[r²SCAN] Mo₃Rh [#223]: density of states within about 0.2 eV of the Fermi level = 1.256 states/eV per atom
[PBEsol+D3(BJ)] BeCd₅Te₆ [#156]: theoretical smallest direct gap = 0.746 eV
[HSE06+BSE] Xe (xenon) [#225], at a pressure of 4 GPa: binding energy of the lowest direct exciton = 0.578 eV, energy of the lowest bright exciton = 6.976 eV, refractive index at 589 nm with excitons = 1.897 [experimental value: Xe (solid, Fm-3m) at ambient pressure: exciton binding energy 1 eV (Γ(3/2) exciton series, VUV absorption exciton series), refractive index 1.49 (at 488 nm, 60 K)]
[LDA] V₂C (vanadium hemicarbide) [#140]: density of states within about 0.2 eV of the Fermi level = 0.475 states/eV per atom
[HSE06] InAl₅P₂As₄ [#156], (0001) plane strained biaxially by -1%: volume = 22.5 Å³ per atom
[r²SCAN] AgCuZn₄ [#12]: mean distance from the Ag site to its 12 nearest neighbours = 2.752 Å
[DD-RSH-CAM] Y₂ZnSnO₆ [#12], at a pressure of 5 GPa: theoretical smallest direct gap = 5.900 eV, median energy of the optical transitions = 11.89 eV
[PBEsol+DMFT] Rh2CoPtAl4 [R-3m]: largest lasting moment of a d shell in the paramagnet = 0.563 μB, largest instantaneous moment of a d shell = 1.393 μB, mass enhancement of the quasiparticles = 1.585
[BLYP] FePd2Ni [I4/mmm]: net magnetic moment = 1.11 μB per atom
[LDA] SrCaCu2As2 [P-3m1], -0.75% uniaxial strain along [0001]: theoretical band gap = 0.00 eV
[HSE06] alpha-NiMoO4 [C2/m], +2.4% biaxial strain in the (100) plane: net magnetic moment = 0.33 μB per atom
[r²SCAN] Cu₁₂InSn₂ [#87]: volume = 13.5 Å³ per atom
[MACE-MPA-0 (machine-learned potential)] MnCu₂Ga [#225], starting from the Fm-3m structure: lowest optical phonon at the zone centre (negative if imaginary) = 125.4 cm⁻¹
[MACE-MPA-0 (machine-learned potential)] Zr₃In [#194]: bulk modulus = 98 GPa
[r²SCAN] MnB4 [Immm]: density of states within about 0.2 eV of the Fermi level = 0.089 states/eV per atom, spin polarisation near the Fermi level = -19.55 %, largest spin moment on one atom = 0.750 μB
[r²SCAN] CsK2NiF6 [P-1]: largest spin moment on one atom = 0.890 μB
[r²SCAN] Sc8Fe3RuPd4 [I4/mmm], at 9 GPa: density of states within about 0.4 eV of the Fermi level = 0.290 states/eV per atom
[r²SCAN] CsCuF₃ [#127]: formation energy = -2.34 eV per atom
[r²SCAN] Y2Si2O7 [P21/m], +2.25% shear strain between [001] and [010] (remark: doubtful): hole mass (harmonic mean over directions) = 4.501 m_e
[PBEsol] Nb₃V₅Ag [#44]: density of states within about 0.2 eV of the Fermi level = 1.059 states/eV per atom
[BEEF-vdW] HfTi₂Te₆ [#162], ordering with P3̄1m symmetry, 33% of pairs unlike: density of states within about 0.4 eV of the Fermi level = 0.504 states/eV per atom, energy relative to the P-31m order with 67% unlike pairs = -0.308 meV/atom
[r2SCAN+rVV10] CaCu₃Si₂ [#191] (remark: doubtful: it includes the strain energy of another functional's geometry): formation energy = -0.22 eV per atom
[PBEsol] Hg2Zn5S7 [R3m] (remark: without LO-TO splitting): highest zone-center phonon frequency = 336 cm⁻¹
[r2SCANh] C₁₂H₈AuN₅O₃ [#5]: theoretical band gap = 2.26 eV
[PBEsol+SOC] ScCo₂Si₂ [#139]: density of states within about 0.4 eV of the Fermi level = 0.554 states/eV per atom
[MACE-MPA-0 (machine-learned potential)] Mg₂Gd₃In [#65]: volume = 27.7 Å³ per atom
[PBEsol] Cd₂MgSSe₂ [#164]: mean electron effective mass = 0.22 electron masses
[LDA] W₂Co₃Al [#123], in the Ti₂Co₃Al lattice: density of states within about 0.2 eV of the Fermi level = 1.523 states/eV per atom, spin polarisation near the Fermi level = -16.41 %, largest spin moment on one atom = 1.031 μB
[r²SCAN] Cd₅Se₄Te [#139] (remark: doubtful): refractive index at 193 nm = 1.315
[PBEsol] Mn3NbZn8 [P3m1], at 5 GPa: density of states within about 0.4 eV of the Fermi level = 0.550 states/eV per atom, spin polarisation near the Fermi level = -41.92 %, largest spin moment on one atom = 3.296 μB
[PBEsol] Ir5Ag [P4/mmm] (remark: without LO-TO splitting): highest zone-center phonon frequency = 207 cm⁻¹
[r²SCAN] Mg2Ge2S3Se [R-3m]: density = 3.947 g/cm³, mean distance to the nearest neighbour = 2.670 Å, lattice constant a = 3.796 Å, lattice constant c = 37.32 Å, mean distance from the Ge site to its 6 nearest neighbours = 2.741 Å